- low-density non-crystalline InGaZnO4 (mass density 4.75 g/cm³), In atom (bonded to 6 O at 2.11 to 2.30 Å), no defects, quench #2: r2SCAN (remark: such values missed their lab check, which had only other elements; a learned potential made the glass) ¹¹⁵In quadrupolar coupling constant C_Q 212 MHz, quadrupolar asymmetry 0.45